compound & system & functional & remark & weakest principal phosphorus-31 hyperfine coupling [MHz] & ³¹P principal hyperfine coupling constant (intermediate in magnitude) [MHz] & ³¹P principal hyperfine coupling constant (largest in magnitude) [MHz] \\
\hline
indium phosphide & phosphorus-on-indium antisite next to carbon on the phosphorus site (PIn–CP), charge 0, spin 1/2, about Cs symmetry, nucleus: P with 1 P at 2.37 Å and 3 In at 2.60 to 2.67 Å, 3.8 Å from the atom with the most spin, mean of 2 alike & HSE06 hybrid DFT & the isotropic part lacks core polarization & 160 & 160 & 223 \\